First-principles data

compound, case, theory, remark, result
amorphous In-Zn-O with In:Zn = 1:1, "In atom (bonded to 6 O; 2.72 Å from the defect) at interstitial H (charge -1; as a hydroxyl; nearest metals In at 2.5 Å, In at 2.5 Å, In at 2.7 Å, Zn at 2.8 Å and In at 2.9 Å)", LAK on r²SCAN geometries, "such values missed their lab check, which had only other elements; a learned potential made the glass; it may ionize in a larger cell; metals trap two of the electrons, and in HSE06 such forms are almost never as stable as charge +1", C_Q(¹¹⁵In) 192 MHz
non-crystalline In–Ga–Zn oxide with [In]:[Ga]:[Zn] = 4:1:1, "In atom (bonded to 6 O at 2.10 to 2.28 Å), defect-free, quenched sample 7", HSE06 on r²SCAN geometries, "such values missed their lab check, which had only other elements; a learned potential made the glass", C_Q(¹¹⁵In) -259 MHz
amorphous In-Ga oxide (In:Ga = 1:2), "In atom (bonded to 6 O; 3.19 Å from the defect) at an O vacancy holding one H (charge +1; as H on metal; the missing O was bonded to 1 In and 2 Ga; nearest metals Ga at 1.9 Å, In at 2.3 Å, Ga at 2.5 Å, Ga at 2.8 Å and Ga at 3.5 Å)", r2SCAN, "such values missed their lab check, which had only other elements; a learned potential made the glass", C_Q(¹¹⁵In) -226 MHz; asymmetry parameter of the nuclear quadrupole interaction 0.52
amorphous In-Ga-O with In:Ga = 1:5, "In atom (bonded to 6 O; to 5 O without the defect; 2.86 Å from the defect) at an O vacancy holding two H (charge +2; as one H on metal and a hydroxyl; the missing O was bonded to 1 In and 2 Ga; nearest metals Ga at 1.8 Å, Ga at 1.9 Å, In at 2.3 Å, Ga at 3.1 Å and Ga at 3.3 Å)", HSE06 on r²SCAN geometries, "such values missed their lab check, which had only other elements; a learned potential made the glass", C_Q(¹¹⁵In) -195 MHz
amorphous In-Ga-O with In:Ga = 2:1, "In atom (bonded to 6 O; 2.71 Å from the defect) at interstitial H (charge -1; as a hydroxyl; nearest metals Ga at 2.4 Å, In at 2.5 Å, In at 2.7 Å, In at 2.7 Å and In at 2.8 Å)", LAK on r²SCAN geometries, "such values missed their lab check, which had only other elements; a learned potential made the glass; metals trap two of the electrons, and in HSE06 such forms are almost never as stable as charge +1", C_Q(¹¹⁵In) -106 MHz
amorphous In-Zn-O with In:Zn = 1:2, "In atom (bonded to 6 O; 3.54 Å from the defect) at an O vacancy with two H 4.3 Å away (charge 0; as two H on metals; the missing O was bonded to 4 In; the metals nearest to the vacant site are In at 2.2 Å, In at 2.7 Å, In at 2.7 Å, In at 2.9 Å and Zn at 3.0 Å)", LAK on r²SCAN geometries, "such values missed their lab check, which had only other elements; a learned potential made the glass; includes a lasting rearrangement of the glass", C_Q(¹¹⁵In) -123 MHz
non-crystalline In–Ga–Zn oxide with [In]:[Ga]:[Zn] = 1:4:1, "In atom (bonded to 5 O; 3.97 Å from the defect) at an O vacancy (charge +2; the missing O was bonded to 1 In and 2 Ga; nearest metals In at 1.8 Å, Ga at 2.2 Å, Ga at 2.5 Å, In at 3.2 Å and Ga at 3.5 Å)", HSE06 on r²SCAN geometries, "such values missed their lab check, which had only other elements; a learned potential made the glass; includes a lasting rearrangement of the glass", C_Q(¹¹⁵In) 141 MHz
non-crystalline In–Ga–Zn oxide with [In]:[Ga]:[Zn] = 10:1:1, "In atom (with a share of the trapped electrons; neighbours O at 2.07, 2.15 and 2.34 Å; H at 2.00 Å; nearest metal In at 2.92 Å; 1.66 Å from the defect) at an O vacancy with one H 2.1 Å away (charge -1; as H on metal; the missing O was bonded to 3 In and 1 Zn; the metals nearest to the vacant site are In at 1.6 Å, In at 1.8 Å, Zn at 2.4 Å, In at 2.8 Å and In at 3.5 Å)", HSE06 on r²SCAN geometries, "such values missed their lab check, which had only other elements; a learned potential made the glass; it may ionize in a larger cell; metals trap two of the electrons, and in HSE06 such forms are almost never as stable as charge +1", C_Q(¹¹⁵In) -196 MHz; asymmetry parameter of the nuclear quadrupole interaction 0.56
amorphous In-Ga-Zn oxide (In:Ga:Zn = 2:1:3), "In atom (bonded to 5 O; 2.99 Å from the defect) at an O vacancy (charge 0; the missing O was bonded to 2 In and 1 Zn; nearest metals In at 1.7 Å, In at 2.2 Å, Zn at 2.4 Å, In at 3.0 Å and In at 3.1 Å)", r2SCAN, "such values missed their lab check, which had only other elements; a learned potential made the glass", C_Q(¹¹⁵In) 286 MHz; asymmetry parameter of the nuclear quadrupole interaction 0.33
amorphous In-Ga-Zn oxide (In:Ga:Zn = 1:1:2), "In atom (bonded to 6 O; 3.65 Å from the defect) at an O vacancy holding one H (charge -1; as H on metal; the missing O was bonded to 1 In, 1 Ga and 2 Zn; nearest metals In at 1.7 Å, Zn at 2.1 Å, Zn at 2.2 Å, Ga at 2.6 Å and Ga at 3.5 Å)", r2SCAN, "such values missed their lab check, which had only other elements; a learned potential made the glass; metals trap two of the electrons, and in HSE06 such forms are almost never as stable as charge +1", C_Q(¹¹⁵In) 178 MHz; asymmetry parameter of the nuclear quadrupole interaction 0.65
In2O3 in the amorphous state, "In atom (bonded to 6 O at 2.06 to 2.31 Å), defect-free, quenched sample 5", r2SCAN, "such values missed their lab check, which had only other elements; a learned potential made the glass", C_Q(¹¹⁵In) 141 MHz; asymmetry parameter of the nuclear quadrupole interaction 0.07
non-crystalline In–Ga–Zn oxide with [In]:[Ga]:[Zn] = 3:1:1, "In atom (bonded to 6 O at 2.06 to 2.31 Å), defect-free, quenched sample 7", r2SCAN, "such values missed their lab check, which had only other elements; a learned potential made the glass", C_Q(¹¹⁵In) -140 MHz; asymmetry parameter of the nuclear quadrupole interaction 0.68
amorphous In-Zn oxide (In:Zn = 5:1), "In atom (neighbours O at 2.15, 2.18, 2.19 and 2.19 Å; H at 1.84 Å; nearest metal Zn at 2.86 Å; 1.84 Å from the defect) at an O vacancy holding one H (charge -1; as H on metal; the missing O was bonded to 4 In; nearest metals In at 1.7 Å, In at 2.4 Å, In at 2.4 Å, In at 2.8 Å and Zn at 3.4 Å)", LAK on r²SCAN geometries, "such values missed their lab check, which had only other elements; a learned potential made the glass; metals trap two of the electrons, and in HSE06 such forms are almost never as stable as charge +1", C_Q(¹¹⁵In) 296 MHz; asymmetry parameter of the nuclear quadrupole interaction 0.39
non-crystalline In–Ga–Zn oxide with [In]:[Ga]:[Zn] = 3:1:2, "In atom (bonded to 6 O; to 5 O without the defect; 3.85 Å from the defect) at an O vacancy with one H 4.0 Å away (charge -1; as H on metal; the missing O was bonded to 2 In and 2 Zn; the metals nearest to the vacant site are In at 1.3 Å, In at 1.7 Å, In at 2.8 Å, Zn at 3.8 Å and Ga at 3.8 Å)", r2SCAN, "such values missed their lab check, which had only other elements; a learned potential made the glass; metals trap two of the electrons, and in HSE06 such forms are almost never as stable as charge +1", C_Q(¹¹⁵In) 184 MHz; asymmetry parameter of the nuclear quadrupole interaction 0.81
amorphous In-Ga-O with In:Ga = 1:1, "In atom (bonded to 5 O; 3.84 Å from the defect) (the lower in coupling of 2 such) at an O vacancy holding one H (charge +1; as H on metal; the missing O was bonded to 1 In and 2 Ga; nearest metals Ga at 1.6 Å, In at 2.1 Å, Ga at 2.1 Å, In at 3.5 Å and Ga at 3.7 Å)", HSE06 on r²SCAN geometries, "such values missed their lab check, which had only other elements; a learned potential made the glass", C_Q(¹¹⁵In) 145 MHz
non-crystalline In–Ga–Zn oxide with [In]:[Ga]:[Zn] = 5:1:3, "In atom (bonded to 6 O; 3.89 Å from the defect) at an O vacancy holding one H (charge +1; as H on metal; the missing O was bonded to 2 In and 2 Zn; nearest metals Zn at 1.9 Å, Zn at 2.0 Å, In at 2.2 Å, In at 2.4 Å and Ga at 3.3 Å)", LAK on r²SCAN geometries, "such values missed their lab check, which had only other elements; a learned potential made the glass", C_Q(¹¹⁵In) 100 MHz
amorphous In-Zn-O with In:Zn = 2:1, "In atom (bonded to 4 O; 3.71 Å from the defect) at an O vacancy (charge 0; the missing O was bonded to 4 In; nearest metals In at 1.7 Å, In at 2.4 Å, In at 2.5 Å, In at 2.8 Å and Zn at 3.7 Å)", LAK on r²SCAN geometries, "such values missed their lab check, which had only other elements; a learned potential made the glass; includes a lasting rearrangement of the glass", C_Q(¹¹⁵In) 358 MHz
amorphous In-Ga oxide (In:Ga = 3:1), "In atom (bonded to 6 O; 3.18 Å from the defect) at an O vacancy holding two H (charge +2; as one H on metal and a hydroxyl; the missing O was bonded to 3 In and 1 Ga; nearest metals Ga at 2.0 Å, In at 2.1 Å, In at 2.2 Å, In at 2.4 Å and In at 3.6 Å)", HSE06 on r²SCAN geometries, "such values missed their lab check, which had only other elements; a learned potential made the glass", C_Q(¹¹⁵In) 160 MHz
non-crystalline In–Ga–Zn oxide with [In]:[Ga]:[Zn] = 1:3:2, "In atom (bonded to 6 O; 3.61 Å from the defect) at interstitial H (charge -1; as a hydroxyl; nearest metals Zn at 2.3 Å, Zn at 2.4 Å, Ga at 2.6 Å, In at 2.6 Å and In at 3.0 Å)", LAK on r²SCAN geometries, "such values missed their lab check, which had only other elements; a learned potential made the glass; metals trap two of the electrons, and in HSE06 such forms are almost never as stable as charge +1", C_Q(¹¹⁵In) 112 MHz
amorphous InGaZnO4 of low density (4.75 g/cm³), "In atom (bonded to 4 O and 1 H; to 5 O without the defect; 1.89 Å from the defect) at two interstitial H from a split H2 (charge 0; as one H on metal and a hydroxyl; the metals nearest to either H are Zn at 1.9 Å, In at 1.9 Å, Ga at 2.4 Å, In at 2.5 Å and Zn at 3.2 Å)", HSE06 on r²SCAN geometries, "such values missed their lab check, which had only other elements; a learned potential made the glass", C_Q(¹¹⁵In) 52 MHz
non-crystalline In–Ga–Zn oxide with [In]:[Ga]:[Zn] = 2:3:1, "In atom (bonded to 5 O; 3.75 Å from the defect) at interstitial H (charge +1; as a hydroxyl; nearest metals Ga at 2.4 Å, Ga at 2.5 Å, In at 2.7 Å, Ga at 2.9 Å and Ga at 3.0 Å)", LAK on r²SCAN geometries, "such values missed their lab check, which had only other elements; a learned potential made the glass", C_Q(¹¹⁵In) -192 MHz
amorphous In-Zn-O with In:Zn = 1:5, "In atom (bonded to 5 O; 3.17 Å from the defect) at interstitial H (charge -1; as a hydroxyl; nearest metals Zn at 2.4 Å, Zn at 2.5 Å, Zn at 2.7 Å, Zn at 2.8 Å and In at 2.8 Å)", LAK on r²SCAN geometries, "such values missed their lab check, which had only other elements; a learned potential made the glass; it may ionize in a larger cell; metals trap two of the electrons, and in HSE06 such forms are almost never as stable as charge +1; includes a lasting rearrangement of the glass", C_Q(¹¹⁵In) -215 MHz
non-crystalline In–Ga–Zn oxide with [In]:[Ga]:[Zn] = 1:1:4, "In atom (bonded to 6 O at 2.09 to 2.52 Å), defect-free, quenched sample 6", r2SCAN, "such values missed their lab check, which had only other elements; a learned potential made the glass; the sign means little, as η is near 1", C_Q(¹¹⁵In) 251 MHz; asymmetry parameter of the nuclear quadrupole interaction 0.91
amorphous In-Zn-O with In:Zn = 1:3, "In atom (bonded to 5 O; 3.27 Å from the defect) at an O vacancy (charge 0; the missing O was bonded to 1 In and 3 Zn; nearest metals In at 1.7 Å, Zn at 1.8 Å, Zn at 2.1 Å, Zn at 2.5 Å and In at 3.3 Å)", LAK on r²SCAN geometries, "such values missed their lab check, which had only other elements; a learned potential made the glass; it may ionize in a larger cell", C_Q(¹¹⁵In) 290 MHz